DFT results

amorphous-phase InGaZnO₄, O atom (bonded to 1 Ga and 2 Zn; 3.22 Å from the defect) at interstitial H (charge +1; as a hydroxyl; nearest metals Zn at 2.4 Å, Ga at 2.5 Å, In at 2.8 Å, In at 2.9 Å and Zn at 2.9 Å) | LAK on r²SCAN geometries (remark: such values missed their lab check; a learned potential made the glass; includes a lasting rearrangement of the glass) | ¹⁷O C_Q: 5.99 MHz